According to r2SCAN on r2SCAN+rVV10 geometries, substitutional Si_Hf defect at the (010) 180° domain wall of Pca2_1 HfO2 (tetragonal pattern retained, polar layers in registry, +1% biaxial strain perpendicular to the polar axis, charge state 0, defect at fractional (0, 0, 0) of the non-polar parent, 53 Å² of wall area per defect, wall motion with oxygen remaining inside its cation tetrahedron) (remark: not checked against measurements; the wall slides freely from some places) has an overall energy barrier for the domain wall to pass the defect, easier direction of 1.210 eV and an overall DW propagation barrier across the defect site (harder direction) of 1.211 eV.
At the LDA on r2SCAN+rVV10 geometries level, N in place of O at the 180° domain wall on (010) in polar orthorhombic (Pca21) Hf0.5Zr0.5O2 (with the tetragonal pattern kept and the polar layers in register, cations ordered in planes that alternate along c, at -2% biaxial strain across the polar axis, charge -1, defect at (0.25, 0.75, 0.25) of the non-polar parent's cell, 3-fold O site, one defect per 53 Å² of wall, wall moving with oxygen staying in its cation tetrahedron) (remark: not checked against measurements; uncorrected for its images' field, which can attract the wall) shows an overall energy barrier for the domain wall to pass the defect, easier direction of 0.691 eV and an overall DW propagation barrier across the defect site (harder direction) of 0.692 eV.